Computed values

## LuYO3 (P21/m)
r²SCAN+D3(BJ) results
lowest optical phonon frequency at Γ (imaginary shown as negative): 106.7 1/cm
orientationally averaged electronic relative permittivity ε_r,∞: 3.585
n_∞ (orientational average): 1.893

## CuBa₂O₃ (Immm), under biaxial strain of -1.5% in the (001) plane
DFT-PBEsol results
lowest optical phonon frequency at Γ (imaginary shown as negative): 90.23 1/cm

## ScHfTaO6 (P42nm), +1.5% uniaxial strain along [100]
DFT (r2SCAN) results
lowest optical phonon frequency at Γ (imaginary shown as negative): 63.24 1/cm
orientationally averaged electronic relative permittivity ε_r,∞: 4.664
n_∞ (orientational average): 2.160

## Ta₂TiCN₂ (P-3m1)
HSEsol results
lowest optical phonon frequency at Γ (imaginary shown as negative): 123.5 1/cm

## In3Ga3As2Sb4 (Pmm2)
PET-OMAD-S (machine-learned potential) results
lowest optical phonon frequency at Γ (imaginary shown as negative): 34.47 1/cm
isotropic average of the lattice thermal conductivity tensor at room temperature: 6.375 W/(m K)
average κ_L at room temperature (isotopically pure): 6.410 W/(m K)

## elpasolite InNaCs₂Br₆
r²SCAN+D3(BJ)-ATM results
lowest optical phonon frequency at Γ (imaginary shown as negative): 10.33 1/cm
orientationally averaged electronic relative permittivity ε_r,∞: 3.137
n_∞ (orientational average): 1.771
birefringence (n_e − n_o): 0.000

## wurtz-stannite Cu₂MgSiSe₄, strained +6.75% in shear between [010] and [100]
DFT-PBEsol results
lowest optical phonon frequency at Γ (imaginary shown as negative): 41.11 1/cm

## MoNbGe₂ (Imm2)
DFT-PBEsol results
lowest optical phonon frequency at Γ (imaginary shown as negative): 128.9 1/cm
dimensionless electron–phonon coupling λ_el-ph: 0.446
electron mean free path at room temperature: 4.214 nm

## AlAuS₂ (I-42d)
PET-OMat-S+D3(BJ) (machine-learned potential) results
lowest optical phonon frequency at Γ (imaginary shown as negative): -34.12 1/cm

## Cu2InGaO4 (C2/m)
DFT (r2SCAN) results
lowest optical phonon frequency at Γ (imaginary shown as negative): 97.44 1/cm
isotropic average of the lattice thermal conductivity tensor at room temperature: 17.17 W/(m K)
average κ_L at room temperature (isotopically pure): 17.32 W/(m K)

## Ir₇Os (Fm-3m)
DFT-PBEsol results
lowest optical phonon frequency at Γ (imaginary shown as negative): 108.0 1/cm

## Cs2CaI4 (I4/mmm), +0.8% biaxial strain in the (001) plane
DFT (r2SCAN) results
lowest optical phonon frequency at Γ (imaginary shown as negative): 18.40 1/cm
orientationally averaged electronic relative permittivity ε_r,∞: 2.912
n_∞ (orientational average): 1.706
birefringence (n_e − n_o): -0.008

## NiSr₂I₆ (C2/m)
rVV10 results
lowest optical phonon frequency at Γ (imaginary shown as negative): -32.90 1/cm

## B20 RuGe
PET-OMat-S (machine-learned potential) results
lowest optical phonon frequency at Γ (imaginary shown as negative): 106.0 1/cm

## Sr2PtAl (R3m)
DFT (r2SCAN) results
lowest optical phonon frequency at Γ (imaginary shown as negative): 67.50 1/cm

## Sc2SbBi (P63/mmc)
hybrid DFT (HSE06) results
lowest optical phonon frequency at Γ (imaginary shown as negative): 57.79 1/cm

## LaLuP2 (P4/mmm)
PET-MAD-S 1.6 (machine-learned potential) results
lowest optical phonon frequency at Γ (imaginary shown as negative): 85.04 1/cm

## InLaSe₂ (Pmn2₁)
HISS results
lowest optical phonon frequency at Γ (imaginary shown as negative): 39.75 1/cm

## AuKRbAs (Ama2)
DFT-PBEsol results
lowest optical phonon frequency at Γ (imaginary shown as negative): 43.33 1/cm

## EuAg3Ga (I4mm)
DFT-PBEsol results
lowest optical phonon frequency at Γ (imaginary shown as negative): 80.64 1/cm

## MgCN₂ (magnesium cyanamide) (P6₃/mmc), strained +2.25% in shear between [1-100] and [0001]
DFT (r2SCAN) results
lowest optical phonon frequency at Γ (imaginary shown as negative): 40.70 1/cm
orientationally averaged electronic relative permittivity ε_r,∞: 3.211
n_∞ (orientational average): 1.792

## TaBiSe₄ (I4₁/a)
HISS+SOC results
lowest optical phonon frequency at Γ (imaginary shown as negative): -36.73 1/cm

## AlY₂CaO (P4/mmm)
hybrid DFT (HSE06) results
lowest optical phonon frequency at Γ (imaginary shown as negative): 135.9 1/cm

## ScTiCu4SiAl (P4/mmm)
DFT-PBEsol results
lowest optical phonon frequency at Γ (imaginary shown as negative): 59.56 1/cm

## CaGeN (P4/nmm), uniaxially strained by +2% along [001]
MACE-MPA-0 (machine-learned potential) results
lowest optical phonon frequency at Γ (imaginary shown as negative): 110.3 1/cm

## WRh2Al3 (P4/mmm)
hybrid DFT (HSE06) results
lowest optical phonon frequency at Γ (imaginary shown as negative): 106.5 1/cm

## ZrSnBr8 (P2)
r²SCAN+D3(BJ)-ATM results
lowest optical phonon frequency at Γ (imaginary shown as negative): 30.33 1/cm
orientationally averaged electronic relative permittivity ε_r,∞: 3.934
n_∞ (orientational average): 1.983

## LaAsO₃ (R3m)
DFT (LDA) results
lowest optical phonon frequency at Γ (imaginary shown as negative): 111.4 1/cm
orientationally averaged electronic relative permittivity ε_r,∞: 3.611
n_∞ (orientational average): 1.900
birefringence (n_e − n_o): -0.081

## SnPb₂Br₆ (R-3m), under 1 GPa pressure
r²SCAN+rVV10 results
lowest optical phonon frequency at Γ (imaginary shown as negative): 19.69 1/cm

## AuSr₂ (Pnnm)
hybrid DFT (HSE06) results
lowest optical phonon frequency at Γ (imaginary shown as negative): 34.19 1/cm

## Nb₂TaN (Cmmm)
DFT-PBEsol results
lowest optical phonon frequency at Γ (imaginary shown as negative): 106.1 1/cm

## AgCsTe (P6₃/mmc)
DFT-PBEsol results
lowest optical phonon frequency at Γ (imaginary shown as negative): 34.59 1/cm